Computed values

Crystal, Space group, Case, Theory, Remark, Mean density of states in a window of roughly ±0.2 eV centred on EF [states/eV per atom], Highest spin magnetic moment among all atomic sites [Bohr magnetons]
NiAg, P-6m2, "(11-20) surface, 4.0 Å film", PBEsol, doubtful, 1.250, 0.670